Simulation summary

Task: estimate the rev-vdW-DF2 result for the band of the rock of CH3 bonded to N (the 3rd highest in wavenumber of 4 such; one mode per cell) at the reacting site after the step O-H* + SiMe2(NMe2)2 → O-SiMe2(NMe2)* + HNMe2 on α-cristobalite SiO₂(101) with a single-silanol density of 4.9 nm⁻² (1.6 nm² cell) (remark: not checked against measurements; the product may have lower forms).
Answer: out-of-plane IR intensity per cell 7.0 km/mol

Task: estimate the rev-vdW-DF2 result for the band of the bend of GeH bonded to three Si (2 modes per cell) at the reacting site after the step AsH3(g) → AsH2* + H* (at the two atoms of one dimer (bare Si and bare Ge)) on clean, 2×1-reconstructed (001) face of silicon (2.4 nm² cell) (remark: not checked against measurements; the product may have lower forms).
Answer: out-of-plane IR intensity per cell 0.3 km/mol

Task: estimate the PBEsol result for the band of the C-H stretch of CH2 bonded to C and N (the highest in wavenumber of 3 such; 2 modes per cell) at the reacting site after the step Hf(NEtMe)4 → Hf(NEtMe)3* + NEtMe* on pristine (0001) face of beta-Si₃N₄ (1.5 nm² cell) (remark: not checked against measurements; the product may have lower forms; rough, from few k-points).
Answer: IR intensity per cell summed over both in-plane directions 45 km/mol